Relaxed structures from a DFT study of randomly placed Cl atoms on Cu sites in Cu (Fm-3m); 12.0 per 100 lattice sites

They can include metastable forms, forms that only their symmetry keeps from distorting, and reference structures, such as a clean host or a free molecule. Many lattices were held, and may come from another functional. Learned potentials proposed many of the starting structures, and made any amorphous part.

A periodic cell (25 Cl and 183 Cu atoms), relaxed in PBEsol with the lattice free:
208
Lattice="4.7127 -9.5135 10.2315 3.6648 -6.6441 -10.9004 13.2297 4.7135 0.312" pbc="T T T"
Cl 12.054 -4.464 -9.828
Cu 7.261 -5.637 -9.571
Cu 4.73 -6.869 -9.453
Cu 15.448 -2.448 -8.928
Cu 13.932 -4.465 -8.581
Cl 9.251 -4.712 -8.232
Cl 6.587 -6.883 -7.759
Cu 13.617 -2.495 -7.062
Cu 4.947 -4.897 -6.939
Cu 16.517 -1.952 -6.884
Cu 15.413 -4.137 -6.77
Cu 10.231 -6.111 -6.716
Cu 8.374 -7.824 -6.627
Cu 13.791 -6.067 -6.617
Cu 12.012 -7.837 -6.519
Cu 17.338 -5.847 -6.51
Cu 2.678 -4.511 -6.08
Cl 5.834 -9.222 -5.959
Cl 6.985 -4.307 -5.989
Cu 9.581 -1.87 -5.683
Cu 13.321 -0.336 -5.532
Cu 4.559 -3.076 -5.332
Cu 11.939 -2.389 -5.269
Cu 10.325 -4.187 -5.183
Cu 13.632 -4.142 -5.09
Cu 8.376 -5.863 -5.03
Cu 16.958 -3.691 -4.958
Cu 14.957 -2.081 -5.018
Cu 11.955 -5.976 -4.943
Cu 10.089 -7.637 -4.797
Cu 15.52 -5.801 -4.834
Cu 8.308 -9.448 -4.67
Cu 13.794 -7.68 -4.729
Cu 4.046 -5.889 -4.72
Cu 11.961 -9.367 -4.568
Cu 17.423 -7.494 -4.631
Cu 10.125 -11.122 -4.424
Cl 6.143 -1.947 -4.212
Cu 11.384 -0.367 -4.052
Cl 6.144 -6.475 -3.924
Cu 3.944 -1.49 -3.472
Cl 8.796 -0.635 -3.473
Cu 3.106 -3.805 -3.419
Cu 11.967 -4.121 -3.311
Cu 10.248 -2.456 -3.334
Cu 10.093 -5.771 -3.173
Cu 13.704 -5.786 -3.151
Cu 15.253 -3.767 -3.224
Cu 8.27 -7.499 -3.068
Cu 17.195 -5.49 -3.061
Cl 8.427 -4.16 -3.118
Cu 13.094 -2.005 -3.148
Cu 7.927 -13.497 -3.044
Cu 11.882 -7.492 -2.961
Cu 13.546 0.468 -2.955
Cl 6.583 -9.415 -2.929
Cu 4.257 -7.66 -2.947
Cu 15.625 -7.487 -2.939
Cu 19.149 -7.196 -2.906
Cu 10.078 -9.213 -2.844
Cu 13.788 -9.217 -2.797
Cu 17.54 -9.129 -2.8
Cu 15.45 -1.334 -2.716
Cu 8.363 -11.09 -2.649
Cu 11.923 -10.899 -2.617
Cu 15.584 -10.895 -2.63
Cu 10.218 -12.723 -2.481
Cu 1.796 -1.865 -2.357
Cl 5.774 -3.75 -1.587
Cu 11.779 -5.572 -1.35
Cu 3.953 -5.344 -1.429
Cu 11.879 -0.307 -1.406
Cu 8.146 -5.642 -1.33
Cu 13.635 -3.924 -1.347
Cu 13.627 -7.38 -1.209
Cu 9.962 -7.338 -1.231
Cu 11.581 -2.843 -1.191
Cu 3.81 -2.441 -1.168
Cl 10.033 0.946 -1.181
Cu 19.386 -8.795 -1.054
Cu 7.943 -15.218 -1.049
Cl 17.385 -10.919 -1.04
Cu 8.209 -9.071 -1.028
Cu 11.821 -9.026 -0.984
Cu 17.405 -7.258 -1.046
Cu 15.109 0.543 -1.011
Cu 6.446 -10.983 -0.881
Cu 15.565 -8.994 -0.915
Cl 5.421 -7.12 -0.856
Cl 15.17 -5.647 -0.931
Cu 13.043 1.933 -0.905
Cu 10.062 -10.774 -0.848
Cu 13.692 -10.628 -0.767
Cu 15.855 -2.882 -0.793
Cu 13.814 -1.529 -0.827
Cu 8.333 -12.634 -0.689
Cu 17.714 -4.703 -0.729
Cl 9.42 -2.539 -0.733
Cu 10.074 -14.315 -0.599
Cu 11.949 -12.378 -0.606
Cl 7.108 -0.393 -0.565
Cu 15.543 -12.231 -0.5
Cu 2.576 -0.373 -0.508
Cu 13.815 -13.897 -0.272
Cl 11.651 3.639 -0.273
Cu 4.934 -0.21 -0.205
Cu 1.834 -2.449 0.35
Cu 6.006 -2.383 0.298
Cu 9.905 -5.492 0.359
Cu 8.038 -7.16 0.567
Cu 11.752 -7.073 0.578
Cu 6.123 -5.444 0.576
Cu 8.061 -3.912 0.552
Cu 17.686 -9.179 0.694
Cu 6.285 -9.027 0.739
Cu 3.974 -3.959 0.698
Cu 9.939 -8.876 0.755
Cu 13.659 -8.705 0.794
Cu 12.059 -4.36 0.781
Cu 10.503 0.137 0.826
Cu 13.478 0.313 0.835
Cu 8.208 -10.666 0.871
Cu 15.635 -1.138 0.922
Cu 11.876 -10.477 1.034
Cu 12.074 -1.707 0.987
Cu 8.383 -1.443 1.001
Cu 13.964 -6.031 1.052
Cu 14.095 -3.091 1.081
Cu 8.176 -14.359 1.234
Cu 15.854 -7.736 1.223
Cu 17.862 -6.222 1.184
Cu 16.065 -4.513 1.165
Cu 14 -11.809 1.347
Cu 19.714 -7.871 1.272
Cl 10.784 -13.078 1.389
Cu 3.979 -1.723 1.608
Cl 16.377 -11.332 1.959
Cu 2.118 -4.001 2.234
Cu 9.794 -6.92 2.331
Cu 5.893 -3.731 2.275
Cu 6.147 -7.165 2.433
Cu 4.187 -5.631 2.395
Cu 7.858 -5.412 2.384
Cu 13.38 2.324 2.377
Cu 19.248 -9.906 2.523
Cu 8.083 -8.764 2.506
Cu 10.15 -4.338 2.486
Cu 6.451 -1.33 2.537
Cu 8.46 0.391 2.535
Cu 6.401 -10.67 2.614
Cu 11.635 -8.511 2.554
Cu 8.281 -12.29 2.675
Cu 12.085 -5.885 2.719
Cu 10.243 -1.474 2.692
Cu 11.947 0.375 2.691
Cu 10.01 -10.434 2.753
Cu 13.526 -9.938 2.839
Cu 8.226 -2.994 2.839
Cu 13.832 -1.234 2.792
Cu 17.802 -7.96 2.9
Cu 17.77 -4.305 2.909
Cu 15.79 -2.77 2.869
Cu 14.06 -7.54 2.971
Cu 16.107 -6.13 3.05
Cu 12.214 -3.142 2.97
Cu 12.257 -11.951 3.105
Cu 14.163 -4.637 3.059
Cu 15.899 -9.649 3.399
Cu 4.044 -3.641 3.898
Cu 5.96 -5.337 4.145
Cu 6.299 -8.767 4.332
Cu 9.842 -8.44 4.33
Cu 4.33 -7.214 4.309
Cu 7.92 -6.942 4.292
Cu 8.148 -10.405 4.374
Cu 10.196 -5.878 4.463
Cu 12.022 -1.181 4.537
Cu 15.602 -0.886 4.496
Cu 11.789 -9.956 4.583
Cu 12.154 -7.377 4.641
Cu 10.248 -3.018 4.593
Cu 6.414 -2.886 4.556
Cu 17.905 -5.945 4.744
Cu 8.256 -4.524 4.718
Cu 16.272 -7.8 4.844
Cu 15.983 -4.345 4.799
Cu 13.967 -2.839 4.777
Cu 12.28 -4.713 4.917
Cu 14.087 -8.842 5.013
Cu 14.331 -6.216 4.952
Cl 19.183 -7.801 5.495
Cu 4.176 -5.285 5.904
Cu 7.985 -8.579 6.141
Cu 6.073 -6.946 6.06
Cu 10.507 -7.205 6.426
Cu 12.017 -2.758 6.383
Cu 15.765 -2.399 6.396
Cu 10.172 -4.501 6.522
Cu 8.329 -6.134 6.66
Cl 14.93 -5.739 7.082
Cl 18.152 -5.389 7.133
Cu 16.051 -7.732 7.288
Cl 9.756 -9.101 7.568
Cu 6.137 -8.524 7.972
Cl 12.146 -6.794 7.953
Cu 16 -4.044 8.155
Cu 10.077 -5.901 8.596
Cu 8.381 -7.751 8.855

A periodic cell (25 Cl and 183 Cu atoms), relaxed in PBEsol with the lattice free:
208
Lattice="4.032 -7.3852 -10.1853 -12.8853 4.3899 -7.5174 7.4423 10.6332 -3.3056" pbc="T T T"
Cu -2.761 3.95 -19.361
Cu -1.058 5.794 -19.35
Cu -4.625 3.99 -17.713
Cu -2.846 9.475 -17.673
Cu -6.59 -1.078 -17.634
Cu -4.731 0.532 -17.634
Cu -2.853 5.77 -17.649
Cu -1.125 7.619 -17.638
Cu -2.864 2.242 -17.503
Cu -1.106 4.006 -17.5
Cu 0.644 5.801 -17.463
Cu 4.287 5.842 -17.359
Cu 2.42 3.967 -17.262
Cu -8.442 -1.159 -16.016
Cu -6.551 4.05 -16.048
Cu -4.702 5.788 -16.004
Cu -2.952 7.64 -15.956
Cu -6.664 -3.063 -15.938
Cu -4.897 -1.256 -15.863
Cu -6.648 0.609 -15.941
Cu -4.775 2.314 -15.891
Cu -1.175 9.464 -15.886
Cu -3.075 0.508 -15.78
Cu -2.897 4.027 -15.785
Cu -1.214 5.882 -15.815
Cu 0.574 7.642 -15.777
Cu -1.385 -1.291 -15.671
Cu 0.448 4.078 -15.63
Cu 4.702 1.664 -15.062
Cl 0.253 1.861 -14.85
Cl 2.836 3.863 -14.923
Cu 6.457 3.608 -14.596
Cu -8.579 0.666 -14.302
Cu -6.592 5.841 -14.321
Cu -4.826 7.689 -14.285
Cu -6.763 -1.212 -14.245
Cu -6.71 2.395 -14.238
Cu -4.841 4.097 -14.184
Cu -3.016 9.474 -14.208
Cu -1.329 -3.17 -14.057
Cu -4.99 -3.082 -14.064
Cu -3.185 -1.263 -14.054
Cu -4.927 0.557 -14.111
Cu -3.066 5.881 -14.147
Cu -1.256 7.691 -14.11
Cu 0.52 9.43 -14.055
Cu -1.363 0.561 -13.976
Cu -3.106 2.31 -14.03
Cu 4.086 5.842 -14.013
Cu 2.315 7.645 -14.028
Cu 6.682 1.231 -13.877
Cl 0.336 5.096 -13.435
Cu 2.519 -1.675 -13.304
Cu 4.403 3.491 -13.146
Cu 6.206 5.383 -13.018
Cu -4.899 12.969 -12.846
Cu -6.679 7.719 -12.651
Cu 2.623 -4.046 -12.579
Cu -10.42 0.633 -12.598
Cu -8.582 2.456 -12.577
Cu -4.874 9.494 -12.593
Cu -6.814 0.619 -12.501
Cu -6.739 4.154 -12.518
Cl 9.534 4.912 -12.472
Cu -4.946 5.907 -12.488
Cu -3.073 11.261 -12.516
Cu -3.184 -3.041 -12.361
Cu -1.393 -1.296 -12.374
Cu -5.049 -1.227 -12.404
Cu 4.697 1.161 -12.361
Cu -4.984 2.371 -12.378
Cu 2.185 5.804 -12.396
Cu -3.124 7.715 -12.437
Cu -1.277 9.433 -12.356
Cu -1.271 -4.828 -12.291
Cu -3.176 0.533 -12.266
Cu -3.156 4.121 -12.349
Cu -1.434 5.966 -12.339
Cu 2.161 9.468 -12.272
Cu 0.486 -2.911 -12.235
Cu 4.673 -2.119 -12.155
Cu -1.407 2.271 -12.192
Cu 6.612 2.955 -12.22
Cu 3.971 7.545 -12.152
Cu 6.516 -0.449 -12.1
Cl 2.392 1.103 -12.058
Cu 8.404 1.305 -12.02
Cu 0.859 -0.564 -11.658
Cu 2.417 3.422 -11.4
Cu 4.276 5.23 -11.438
Cu 0.846 -4.992 -11.018
Cu -8.535 7.838 -11.034
Cu 2.581 -2.291 -10.914
Cu -10.358 2.435 -10.892
Cu -8.645 4.287 -10.898
Cu -6.729 9.526 -10.879
Cu -8.644 0.617 -10.818
Cl 0.254 2.959 -10.808
Cl 6.677 4.935 -10.795
Cu -6.826 5.976 -10.825
Cu -5.018 7.753 -10.779
Cu -4.903 11.252 -10.804
Cu -5.114 0.621 -10.659
Cu -6.865 2.435 -10.727
Cu -3.278 5.981 -10.659
Cu -3.172 9.498 -10.716
Cu -3.162 12.976 -10.726
Cu -1.435 -2.985 -10.59
Cu -3.303 -1.312 -10.595
Cu -1.377 0.286 -10.583
Cu -3.285 2.389 -10.557
Cu 4.604 2.873 -10.609
Cu -5.041 4.152 -10.603
Cu 1.992 7.711 -10.608
Cu -1.381 11.263 -10.614
Cu -1.526 4.301 -10.514
Cu -1.438 7.746 -10.519
Cu 3.806 9.391 -10.496
Cu 0.361 9.543 -10.492
Cu 4.523 -0.406 -10.404
Cu 6.455 1.3 -10.378
Cu 4.508 -3.772 -10.33
Cu 6.384 -2.092 -10.253
Cu 8.345 3.129 -10.33
Cl 0.277 6.167 -10.222
Cu 2.491 5.412 -9.867
Cu 4.178 7.15 -9.564
Cu -8.713 6.125 -9.188
Cu -8.586 9.63 -9.249
Cl 0.458 0.253 -9.115
Cu -8.689 2.419 -9.081
Cu 4.806 4.801 -9.081
Cu -6.895 7.808 -9.105
Cu 2.409 -0.907 -9.012
Cu -3.371 0.456 -8.985
Cu -6.955 0.655 -8.99
Cu -6.976 4.223 -9.006
Cu -5.148 5.998 -8.963
Cu -5.072 9.555 -9.008
Cu -3.367 7.773 -8.902
Cu -3.284 11.318 -8.922
Cu -1.505 13.103 -8.889
Cl 0.079 -2.982 -8.779
Cu 2.916 3.276 -8.78
Cu -3.332 4.294 -8.84
Cu -1.557 9.502 -8.789
Cu 2.12 9.625 -8.798
Cu 2.517 -3.485 -8.65
Cu 4.641 1.428 -8.685
Cu 0.241 11.248 -8.7
Cu 4.468 -2.036 -8.578
Cu -1.63 -1.4 -8.597
Cu 6.463 3.106 -8.634
Cl 6.942 7.051 -8.639
Cl -10.319 4.35 -8.486
Cu 8.221 4.995 -8.544
Cl -1.978 2.243 -8.425
Cl -1.565 5.234 -7.576
Cl 1.155 3.228 -7.362
Cu 3.267 5.5 -7.428
Cu 0.368 8.975 -7.386
Cl 3.113 0.546 -7.289
Cu -7.037 6.059 -7.329
Cu -5.243 0.708 -7.215
Cu -7.097 2.438 -7.22
Cu -5.338 4.225 -7.216
Cl 1.19 6.723 -7.228
Cu -1.653 7.62 -7.199
Cu -5.229 7.834 -7.226
Cl 4.105 7.933 -7.247
Cu -3.396 9.518 -7.084
Cu -1.965 0.53 -6.953
Cu 4.639 3.374 -7.015
Cu 6.297 5.129 -7.044
Cu -3.579 6.058 -7.046
Cu 0.476 -0.341 -6.823
Cu 2.474 -1.981 -6.712
Cu 2.77 9.577 -6.282
Cu 5.916 9.719 -6.312
Cl -4.199 2.531 -6.212
Cu 0.782 11.084 -6.216
Cu -1.492 -1.643 -6.081
Cu 2.656 3.646 -5.563
Cu -7.257 4.308 -5.625
Cu 1.01 1.813 -5.522
Cu 2.663 6.947 -5.449
Cl 6.299 6.948 -5.427
Cu 4.488 5.176 -5.292
Cu 4.371 1.59 -5.243
Cu 2.423 -0.138 -5.058
Cu -3.138 -0.254 -4.87
Cl -1.081 7.512 -4.923
Cu -0.822 0.438 -4.83
Cu 0.551 -1.665 -4.678
Cl -1.157 2.771 -4.741
Cl -3.361 5.285 -4.669
Cu -5.016 1.374 -4.386
Cu 4.59 9.999 -4.074
Cu 0.735 3.767 -3.866
Cu 0.772 6.703 -3.876
Cu 2.551 1.903 -3.651
Cu 2.638 5.219 -3.661
Cu 4.421 6.959 -3.571
Cl 6.762 9.653 -3.603
Cu 0.903 0.142 -3.12
Cu -3.16 0.975 -2.751
Cu 2.442 3.565 -1.839
Cl 0.031 1.748 -1.678

A periodic cell (25 Cl and 183 Cu atoms), relaxed in PBEsol with the lattice free:
208
Lattice="0.028 7.0281 11.1664 -0.6998 -11.5331 8.103 14.3698 0.6629 -0.405" pbc="T T T"
Cu 7.188 0.332 -0.187
Cl 11.285 -1.12 1.425
Cu 12.715 0.766 1.505
Cu 3.775 -1.584 1.639
Cu 5.514 0.272 1.641
Cu 8.943 0.455 1.623
Cu 1.899 0.196 1.737
Cl 8.299 -1.949 1.763
Cu 0.209 -1.674 1.801
Cl 13.696 -2.792 2.812
Cu 5.532 -1.545 3.343
Cu 12.537 2.404 3.284
Cu 3.845 -3.432 3.37
Cu 7.264 -3.382 3.424
Cu 2.067 -1.621 3.44
Cu 3.762 0.23 3.447
Cu 10.8 0.602 3.36
Cu 8.932 2.248 3.409
Cu 12.961 -0.772 3.527
Cu 7.239 0.34 3.465
Cu 5.466 2.028 3.514
Cu 11.451 -2.592 3.644
Cu 0.24 0.246 3.587
Cu 1.941 2.025 3.561
Cu 9.538 -4.144 3.772
Cu 9.195 -1.612 3.962
Cl 11.725 -5.548 4.623
Cu 2.228 -3.531 5.111
Cu 12.859 0.885 5.102
Cu 3.935 -5.305 5.183
Cu 5.566 -3.407 5.154
Cu 3.834 -1.601 5.194
Cu 7.136 -1.487 5.175
Cu 2.056 0.147 5.194
Cu 8.974 0.52 5.176
Cu 5.479 0.264 5.317
Cu 10.814 2.17 5.298
Cu 12.531 4.048 5.251
Cu 11.022 -0.697 5.351
Cu 3.713 1.975 5.362
Cu 7.195 2.116 5.358
Cu 8.979 3.864 5.4
Cu 0.265 1.826 5.522
Cu 10.412 -3.068 5.738
Cu 7.973 -3.76 5.813
Cu 12.722 -2.278 5.776
Cu 11.526 -7.484 5.919
Cu 6.262 -5.744 5.871
Cu 9.658 -5.528 5.948
Cu 8.08 -7.474 5.997
Cu 4.554 -7.649 6.119
Cl 0.526 -2.498 6.147
Cu 0.965 -7.92 6.256
Cl 0.148 -5.789 6.363
Cu 8.981 -1.405 6.68
Cu 3.825 -3.477 6.902
Cu 2.234 -5.341 7.032
Cu 5.571 -1.574 7.006
Cu 0.427 -0.106 6.963
Cu 3.703 0.046 7.027
Cu 12.712 2.346 6.996
Cu 7.31 0.277 7.081
Cu 9.125 2.035 7.145
Cu 10.831 3.881 7.15
Cu 5.532 1.976 7.209
Cu 0.101 3.557 7.338
Cu 7.254 3.737 7.301
Cu 12.002 -3.982 7.382
Cu 4.536 -5.751 7.617
Cu 7.951 -5.668 7.675
Cu 11.139 -1.694 7.671
Cu 10 -11.008 7.823
Cu 13.65 -10.778 7.777
Cu 11.725 -9.162 7.794
Cu 6.353 -7.582 7.823
Cu 9.795 -7.434 7.827
Cl 11.952 -6.224 7.797
Cu 9.366 -3.603 7.822
Cu 4.682 -9.465 7.934
Cu 8.16 -9.294 7.92
Cu 2.844 -7.74 7.932
Cu 3.009 -11.321 8.039
Cu 1.126 -9.588 8.082
Cl 12.977 0.052 8.103
Cu 1.691 -3.187 8.181
Cu 13.543 -2.175 8.186
Cl 3.487 1.975 8.355
Cl 5.485 -3.426 8.458
Cu 7.543 -1.752 8.54
Cl 2.027 -0.958 8.512
Cu 0.102 -5.043 8.587
Cu 9.193 0.141 8.762
Cl 0.542 1.761 8.774
Cu 5.767 0.119 8.942
Cu 10.965 2.003 8.87
Cu 12.689 3.974 8.943
Cu 14.335 5.861 8.861
Cu 7.391 1.906 9.043
Cu 9.139 3.726 9.061
Cu 7.24 5.5 9.147
Cu 10.836 5.588 9.129
Cl 0.569 -7.379 9.164
Cu 5.577 3.649 9.199
Cu 3.739 5.362 9.241
Cu 1.989 3.608 9.296
Cu 13.698 -8.925 9.498
Cu 2.551 -4.909 9.505
Cu 6.413 -9.36 9.74
Cu 9.981 -9.162 9.655
Cu 8.141 -7.515 9.735
Cl 10.196 -4.52 9.73
Cu 2.978 -9.538 9.813
Cu 11.717 -7.338 9.795
Cl 4.104 -6.672 9.759
Cl 7.14 -5.418 9.82
Cu 12.391 -3.57 9.786
Cl 10.984 -1.497 9.963
Cu 13.436 1.746 10.029
Cu 13.787 -5.426 10.311
Cl 4.469 -1.054 10.337
Cu 4.412 -3.588 10.427
Cu 0.614 -3.516 10.432
Cu 3.265 1.121 10.567
Cl 7.717 -2.287 10.719
Cu 1.017 -0.697 10.672
Cu 9.194 1.769 10.716
Cu 11.042 3.597 10.684
Cu 12.744 5.777 10.741
Cu 9.082 5.569 10.789
Cu 7.38 0.114 10.892
Cu 7.416 3.628 10.902
Cu 13.107 -1.37 10.96
Cu 5.662 1.873 10.979
Cu 3.794 3.613 11.02
Cu 5.538 5.453 10.998
Cu 0.276 3.588 11.085
Cu 1.969 5.348 11.13
Cu 11.499 0.976 11.244
Cu 9.983 -7.502 11.591
Cu 13.537 -7.41 11.565
Cu 9.589 -0.695 11.587
Cu 6.406 -7.646 11.719
Cl 1.643 -5.977 11.686
Cu 11.769 -5.576 11.681
Cu 3.056 -7.82 11.813
Cu 8.138 -5.842 11.858
Cu 4.633 -5.73 11.898
Cu 6.353 -3.952 11.937
Cu 9.768 -3.867 11.851
Cu 13.548 -3.621 11.895
Cu 1.229 1.482 11.913
Cu 2.697 -3.894 12.031
Cu 13.166 2.979 12.025
Cu 13.803 0.487 12.191
Cu 4.394 -2.158 12.372
Cu 0.934 -2.238 12.492
Cu 2.669 -0.372 12.57
Cu 3.88 1.836 12.748
Cu 7.386 1.808 12.748
Cu 5.612 3.648 12.736
Cu 2.062 3.598 12.847
Cu 5.554 -0.014 12.88
Cl 10.951 2.964 13.021
Cu 11.586 -0.632 13.147
Cu 9.686 1.044 13.19
Cu 9.999 -5.799 13.434
Cu 13.591 -5.579 13.37
Cu 11.677 -3.794 13.433
Cu 7.93 -0.553 13.501
Cu 1.155 -7.867 13.601
Cu 4.744 -7.73 13.579
Cu 6.416 -5.911 13.64
Cu 8.114 -4.053 13.643
Cu 9.782 -2.187 13.598
Cu 13.487 -1.97 13.58
Cu 4.598 -4.171 13.749
Cu 2.938 -6.088 13.826
Cu 6.307 -2.34 13.788
Cu 1.043 -4.316 13.937
Cu 2.717 -2.427 14.074
Cu 2.189 1.726 14.431
Cl 0.098 0.71 14.529
Cu 5.637 1.815 14.538
Cu 11.864 -5.776 15.225
Cu 13.491 -3.855 15.153
Cu 7.928 1.232 15.216
Cu 11.712 -2.079 15.296
Cu 9.82 -0.402 15.267
Cu 13.418 -0.273 15.328
Cu 8.217 -6.012 15.392
Cu 8.072 -2.205 15.44
Cu 6.184 -0.518 15.358
Cl 2.907 -0.3 15.425
Cu 1.161 -6.256 15.504
Cu 4.713 -6.096 15.507
Cu 6.439 -4.195 15.504
Cl 9.929 -4.241 15.526
Cu 2.914 -4.348 15.598
Cu 4.619 -2.491 15.593
Cu 0.91 -2.608 15.709
Cu 13.52 -1.97 17.125
Cu 11.866 -3.88 17.175
Cu 9.893 -2.187 17.211
Cu 4.718 -4.285 17.331
Cu 8.181 -4.087 17.302
Cu 6.412 -2.338 17.258
Cl 0.88 -4.578 17.426
Cu 2.88 -2.519 17.385
